Calculated properties

formula; case; method; remark; energy difference from the AbA Bc stacking [meV per unit cell]; van der Waals gap (distance between facing atomic planes) [Å]
AbA Ca-stacked BP on WSSe, with the WSSe atomic planes S, W, Se from the bottom up; sites lettered from the bottom, anions in capitals, strained to a common lattice; rev-vdW-DF2; "not checked against measurements; sensitive to the choice of valence shells"; 46.89; 3.666